DFT results

formula; case; method; remark; result
OH-terminated amorphous HfO2 (6.7 OH nm⁻²); "reaction O-H* + MoO2Cl2 → O-MoO2Cl* + HCl at a full inhibitor layer of aniline (bound by aniline + OH* → C6H6N* + H2O; 4.2 per nm²), cell footprint 1.19 nm²"; rev-vdW-DF2//r2SCAN+rVV10; "not checked against measurements; an unconfirmed saddle; one patch of a glass that a learned potential made"; "TS energy relative to separated reactants 0.34 eV; activation barrier relative to the adsorbed state 0.69 eV; E_TS(inhibited) − E_TS(uninhibited), each at its best site 1.14 eV"
amorphous phase of Al2SiO5; reaction Al-O + H2O → Al-OH + H-O of one molecule with one Al-O bond, at a typical 1.8 Å bond making Al–O–Al angles of 123° and 127°, target Al bonded to 4 O, leaving O to 3 Al; r2SCAN on r2SCAN+rVV10 geometries; "barely checked against measurements; a learned potential made the glass; other bonds change too; probably about 0.2 eV too low, to judge by coupled cluster on molecules; the search is unsure in glasses with a metal; the attacked bond doesn't fully break"; "energy of the transition state with respect to the separated reactants (free molecule and glass) 1.89 eV; barrier height from the molecule's lowest-energy configuration adjacent to the bond 0.98 eV"
hydroxylated m-ZrO2(-111) surface (4.5 bridging OH/nm²); "reaction [C4H10O3P]H* + Hf(NMe2)4 → [C4H10O3P]Hf(NMe2)3* + HNMe2 (Hf(NMe2)4 = tetrakis(dimethylamido)hafnium) at a full inhibitor layer of butylphosphonic acid (bound by BuPO3H2 + OH* → PC4H10O3* + H2O; 4.5 per nm²), less one molecule per cell,, cell footprint 1.33 nm²"; r2SCAN+rVV10; "not checked against measurements; the reference layer relaxed to a lower form; the top may be a constrained point on the way into the layer"; TS energy relative to separated reactants -0.81 eV
bare ruthenium(0001); "reaction [C5HF6O2]* + Hf(NMe2)4 → NMe2* + [C5HF6O2]Hf(NMe2)3* (Hf(NMe2)4 = tetrakis(dimethylamido)hafnium) at a full inhibitor layer of hexafluoroacetylacetone (enol) (bound by Hhfac → C5HO2F6* + ½ H2; 2.5 per nm²), cell footprint 1.57 nm²"; r2SCAN+rVV10; "not checked against measurements; from a constrained structure, not a true saddle"; "TS energy relative to separated reactants 2.15 eV; activation barrier relative to the adsorbed state 3.02 eV"
pristine TiN(100); reaction Mo(C6H6)2 → C12H11Mo* + H* (by C-H scission, on the surface's metal atoms), cell footprint 1.16 nm²; RPBE//r2SCAN+rVV10; "r2SCAN+rVV10 missed its lab check on barriers; a structure isn't fully relaxed"; TS energy relative to separated reactants 1.86 eV
OH-terminated amorphous SiO2 (4.1 OH nm⁻²); "reaction Mo(CO)6 → Mo(CO)5* + CO at a full inhibitor layer of trimethoxy(phenyl)silane (bound by SiPh(OMe)3 + H* → SiC8H11O2* + CH4O; 2.1 per nm²), cell footprint 1.45 nm²"; rev-vdW-DF2//r2SCAN+rVV10; "not checked against measurements; from a constrained structure, not a true saddle; one patch of a glass that a learned potential made; the slab has a lower form"; "TS energy relative to separated reactants 1.56 eV; activation barrier relative to the adsorbed state 2.09 eV; E_TS(inhibited) − E_TS(uninhibited), each at its best site 1.03 eV"
low-k organosilicate glass (SiCOH) with a 2:3 CH3:Si ratio (Si27C18O45H54 supercell); reaction Si-CH3 + H2S → Si-SH + CH4 of one molecule with one Si-CH3 bond, at a typical Si–C linkage of 1.83 Å, target Si bonded to 3 O and 1 C, leaving C to 3 H and 1 Si, with Si–C–X angles of 109°, 110° and 113°; rev-vdW-DF2 on r2SCAN+rVV10 geometries; "barely checked against measurements; the glass is a bond-switching model; other bonds change too; probably about 0.2 eV too low, to judge by coupled cluster on molecules"; "energy of the transition state with respect to the separated reactants (free molecule and glass) 2.17 eV; barrier height from the molecule's lowest-energy configuration adjacent to the bond 2.52 eV"
Si28B6P4O75 glass (a borophosphosilicate with Si, B and P in the atomic proportions 14:3:2); reaction P=O + H2O → P(OH)-OH of one molecule with one P=O bond, at one 1.46 Å P=O bond of the attacked PO4 unit, selected for low transition-state energy, the doubly bonded O bound to 1 P; r2SCAN+rVV10; "barely checked against measurements; the glass is a bond-switching model; other bonds change too; probably about 0.2 eV too low, to judge by coupled cluster on molecules; a higher saddle may lie on the way"; "energy of the transition state with respect to the separated reactants (free molecule and glass) 0.33 eV; barrier height from the molecule's lowest-energy configuration adjacent to the bond 0.55 eV"
amorphous SiOCN with 11% H (modelled as Si40O40N18C10H14); reaction Si-C + H2 → Si-H + H-C of one molecule with one Si-C bond, at one 1.98 Å bond picked for a low transition state, with the attacked Si bonded to 2 O, 1 N and 1 C, and the leaving C to 2 H and 2 Si at angles of 97°, 109° and 140° to the bond; rev-vdW-DF2 on r2SCAN+rVV10 geometries; "barely checked against measurements; the glass is a bond-switching model; other bonds change too; probably about 0.2 eV too low, to judge by coupled cluster on molecules"; "energy of the transition state with respect to the separated reactants (free molecule and glass) 1.83 eV; barrier height from the molecule's lowest-energy configuration adjacent to the bond 1.95 eV"
OH-terminated amorphous Ta2O5 (4.7 OH nm⁻²); "reaction Ru(tmm)(CO)3 → Ru(tmm)(CO)2* + CO (Ru(tmm)(CO)3 = tricarbonyl(trimethylenemethane)ruthenium) at a full inhibitor layer of aniline (bound by aniline + OH* → C6H6N* + H2O; 3.9 per nm²), less one molecule per cell,, cell footprint 1.27 nm²"; ωB97M-V//r2SCAN+rVV10; "not checked against measurements; one patch of a glass that a learned potential made; the slab has a lower form"; "TS energy relative to separated reactants 1.22 eV; activation barrier relative to the adsorbed state 1.95 eV; E_TS(inhibited) − E_TS(uninhibited), each at its best site 0.59 eV; reaction energy before product desorption, relative to the separated reactants 0.71 eV; overall reaction energy, separated reactants to separated products 0.82 eV"
OH-terminated amorphous Al2O3 (7.2 OH nm⁻²); "reaction MoOF4 → MoOF3* + F* at a full inhibitor layer of acetylacetone (enol) (bound by Hacac + OH* → C5H7O2* + H2O; 3.6 per nm²), less one molecule per cell,, cell footprint 1.11 nm²"; rev-vdW-DF2//r2SCAN+rVV10; "not checked against measurements; from a constrained structure, not a true saddle; one patch of a glass that a learned potential made; the slab has a lower form; the true top may be higher"; "TS energy relative to separated reactants -0.68 eV; activation barrier relative to the adsorbed state 0.30 eV; E_TS(inhibited) − E_TS(uninhibited), each at its best site -0.24 eV"
bare tungsten(110); "reaction [C4H10O3P]H* + MoCl5 → [C4H10O3P]MoCl4* + HCl at a full inhibitor layer of butylphosphonic acid (bound by BuPO3H2 → PC4H10O3* + ½ H2; 5.4 per nm²), cell footprint 1.48 nm²"; optB88-vdW//r2SCAN+rVV10; "not checked against measurements; from a constrained structure, not a true saddle"; TS energy relative to separated reactants 0.75 eV
amorphous phase of HfSiO4; reaction Si-O + H2O → Si-OH + H-O of one molecule with one Si-O bond, for cleavage of an individual 1.59 Å Si–O bond chosen for a low-lying transition state, target Si bearing 4 O, departing O shared by 1 Si and 1 Hf, bridging angle 117°; r2SCAN on r2SCAN+rVV10 geometries; "barely checked against measurements; a learned potential made the glass; other bonds change too; probably about 0.2 eV too low, to judge by coupled cluster on molecules; the search is unsure in glasses with a metal; the attacked bond doesn't fully break"; energy of the transition state with respect to the separated reactants (free molecule and glass) -0.19 eV
bare Cu(111); "reaction HfCl4 → HfCl3* + Cl* at a full inhibitor layer of butylamine (bound by BuNH2 → C4H10N* + ½ H2; 6.1 per nm²), 1.48 nm² cell"; optB88-vdW//r2SCAN+rVV10; "not checked against measurements; an inhibitor lifts off the surface, over an unknown barrier; from a constrained structure, not a true saddle; includes a rearrangement of the surface; the inhibitors move aside, over an unknown barrier"; "TS energy relative to separated reactants 0.22 eV; activation barrier relative to the adsorbed state 0.62 eV; E_TS(inhibited) − E_TS(uninhibited), each at its best site 0.92 eV"
amorphous SiO2 with one OH group to six Si (modelled as Si36O75H6); reaction Si-OH + H2 → Si-H + H2O of one molecule with one Si-OH bond, at one 1.62 Å bond picked as typical, with the attacked Si bonded to 4 O, and the leaving O to 1 H and 1 Si at an angle of 116° to the bond; rev-vdW-DF2 on r2SCAN+rVV10 geometries; "barely checked against measurements; the glass is a bond-switching model; probably about 0.2 eV too low, to judge by coupled cluster on molecules"; "energy of the transition state with respect to the separated reactants (free molecule and glass) 2.11 eV; barrier height from the molecule's lowest-energy configuration adjacent to the bond 2.00 eV"
OH-terminated amorphous TiO2 (4.1 OH nm⁻²); "reaction O-[C4H12NSi]* + TiCl4 → O-TiCl3* + [C4H12NSi]Cl* at a full inhibitor layer of bis(dimethylamino)dimethylsilane (bound by SiMe2(NMe2)2 + H* → SiC4H12N* + C2H7N; 2.0 per nm²), less one molecule per cell,, cell footprint 1.46 nm²"; HSE06-D3(BJ)//r2SCAN+rVV10; "not checked against measurements; one patch of a glass that a learned potential made"; "TS energy relative to separated reactants -0.23 eV; activation barrier relative to the adsorbed state 1.02 eV; reaction energy before product desorption, relative to the separated reactants -1.10 eV"
a-Si3N4 with 4.3 NH2/nm² and 4.3 NH/nm²; "reaction [CH3O3S]* + HfCp(NMe2)3 → NMe2* + [CH3O3S]Hf(C5H5)(NMe2)2 (HfCp(NMe2)3 = (cyclopentadienyl)tris(dimethylamido)hafnium) at a full inhibitor layer of methanesulfonic acid (bound by MeSO3H + NH2* → CH3SO3* + NH3; 3.4 per nm²), cell footprint 1.16 nm²"; rev-vdW-DF2//r2SCAN+rVV10; "not checked against measurements; from a constrained structure, not a true saddle; its edge-sharing tetrahedra may be unusually reactive; one patch of a glass that a learned potential made; the slab has a lower form"; "TS energy relative to separated reactants 3.55 eV; activation barrier relative to the adsorbed state 4.27 eV"
amorphous WO3 with 4.1 OH/nm² (model of the native oxide on W); "reaction O-H* + SiMe2(NMe2)2 → O-SiMe2(NMe2)* + HNMe2 (with further changes of bonds; SiMe2(NMe2)2 = bis(dimethylamino)dimethylsilane), cell footprint 1.46 nm²"; r2SCAN+rVV10; "this method missed its lab check on barriers; a lower path may exist; one patch of a glass that a learned potential made; other bonds change too; the saddle may be that of another motion"; "TS energy relative to separated reactants -1.32 eV; highest barrier measured from an on-path minimum 0.36 eV"
organosilicate glass (SiCOH) with CH2 as a quarter of its bridges (modelled as Si32C16O48H32); reaction Si-O + HCl → Si-Cl + H-O of one molecule with one Si-O bond, at one 1.63 Å bond picked for a low transition state, with the attacked Si bonded to 3 O and 1 C, and the leaving O to 2 Si at an angle of 130° to the bond; PBE0-D3(BJ) on r2SCAN+rVV10 geometries; "barely checked against measurements; the glass is a bond-switching model; probably about 0.2 eV too low, to judge by coupled cluster on molecules; the attacked bond doesn't fully break"; "energy of the transition state with respect to the separated reactants (free molecule and glass) 0.88 eV; barrier height from the molecule's lowest-energy configuration adjacent to the bond 1.39 eV"
bare molybdenum(110); "reaction [C8H17S]* + Mo(CO)6 → [C8H17S]Mo(CO)5* + CO at a full inhibitor layer of 1-octanethiol (bound by OctSH → C8H17S* + ½ H2; 5.9 per nm²), less one molecule per cell,, cell footprint 1.54 nm²"; rev-vdW-DF2//r2SCAN+rVV10; "not checked against measurements; a structure isn't fully relaxed; from a constrained structure, not a true saddle; the reference layer relaxed to a lower form"; "TS energy relative to separated reactants 2.94 eV; activation barrier relative to the adsorbed state 3.19 eV"
fluorosilicate glass (SiOF) with 7% F (modelled as Si36F8O68); reaction Si-O + H2 → Si-H + H-O of one molecule with one Si-O bond, at one 1.62 Å bond picked as typical, with the attacked Si bonded to 4 O, and the leaving O to 2 Si at an angle of 150° to the bond; r2SCAN on r2SCAN+rVV10 geometries; "barely checked against measurements; the glass is a bond-switching model; probably about 0.2 eV too low, to judge by coupled cluster on molecules"; "energy of the transition state with respect to the separated reactants (free molecule and glass) 2.73 eV; barrier height from the molecule's lowest-energy configuration adjacent to the bond 2.78 eV"
Si(111) with one H on each top Si atom; etch step (*Si)GeBr3 + Br(g) → *Si• + GeBr4(g) (Br• breaking the last Ge-Si back bond, from the Ge side), simulation cell with a 1.15 nm² cross-section parallel to the surface; r2SCAN+rVV10; "this method missed its lab check on barriers; a barrierless path may exist; semilocal DFT tends to lower or remove radicals' barriers; the saddle covers only a later part of the step; without the halogen atom's spin-orbit coupling"; TS energy relative to separated reactants -0.11 eV
clean C54-TiSi2(001); reaction Mo(CO)6 → Mo(CO)5* + CO* (with further changes of bonds), cell footprint 1.57 nm²; rev-vdW-DF2//r2SCAN+rVV10; "r2SCAN+rVV10 missed its lab check on barriers; other bonds change too; the slab has a lower form"; TS energy relative to separated reactants -2.47 eV
amorphous SiC:H with a hydrogen content of 42 at.% (simulation cell Si40C44H60); reaction Si-C + HF → Si-F + H-C of one molecule with one Si-C bond, at one typical 1.92 Å bond of the attacked SiC4 unit, leaving-group C attached to 2 H and 2 Si, its other bonds at 103°, 109° and 120° to this one; r2SCAN+rVV10; "barely checked against measurements; the glass is a bond-switching model; probably about 0.2 eV too low, to judge by coupled cluster on molecules; the highest of 2 saddles"; "energy of the transition state with respect to the separated reactants (free molecule and glass) 1.96 eV; barrier height from the molecule's lowest-energy configuration adjacent to the bond 1.56 eV"
bare cobalt(0001); "reaction Ru(tmm)(CO)3 → C7H5O3Ru* + H* (by C-H scission; Ru(tmm)(CO)3 = tricarbonyl(trimethylenemethane)ruthenium) at a full inhibitor layer of butanethiol (bound by BuSH → C4H9S* + ½ H2; 6.1 per nm²), cell footprint 1.47 nm²"; rev-vdW-DF2//r2SCAN+rVV10; "not checked against measurements; the inhibitors move aside, over an unknown barrier; the top may be a constrained point on the way into the layer"; "TS energy relative to separated reactants 6.71 eV; E_TS(inhibited) − E_TS(uninhibited), each at its best site 8.89 eV"
amorphous SiBCN network in which 8% of the atoms are hydrogen (simulation cell Si28B24N54C8H10); reaction Si-N + NH3 → Si-NH2 + H-N of one molecule with one Si-N bond, typical-bond average, N = 3; PBE0-D3(BJ) on r2SCAN+rVV10 geometries; "barely checked against measurements; the glass is a bond-switching model; this glass's gap and easiest reactions may be those of defects; probably about 0.2 eV too low, to judge by coupled cluster on molecules; many such bonds gave no path; at some sites the attacked bond doesn't fully break"; "energy of the transition state with respect to the separated reactants (free molecule and glass) 3.28 eV; barrier height from the molecule's lowest-energy configuration adjacent to the bond 2.60 eV"
a-SiCN:H with 21 at.% H (modeled as Si46N32C26H28); reaction Si-H + HF → Si-F + H2 of one molecule with one Si-H bond, at one 1.49 Å bond picked as typical, with the attacked Si bonded to H at 1.49, N at 1.81, C at 1.94 and C at 2.13 Å, and the leaving H to 1 Si; r2SCAN+rVV10; "barely checked against measurements; the glass is a bond-switching model; this glass's gap and easiest reactions may be those of defects; probably about 0.2 eV too low, to judge by coupled cluster on molecules"; "energy of the transition state with respect to the separated reactants (free molecule and glass) 0.95 eV; barrier height from the molecule's lowest-energy configuration adjacent to the bond 2.01 eV"
native cobalt oxide, modelled as wurtzite CoO(0001) with 5.7 bridging OH/nm²; "reaction [C2H3O2]* + MoCl5 → Cl* + [C2H3O2]MoCl4* at a full inhibitor layer of acetic acid (bound by AcOH + OH* → C2H3O2* + H2O; 5.7 per nm²), less one molecule per cell,, cell footprint 1.40 nm²"; r2SCAN+rVV10; "not checked against measurements; from a constrained structure, not a true saddle; its electronic state is in doubt"; "TS energy relative to separated reactants -1.06 eV; activation barrier relative to the adsorbed state 0.43 eV"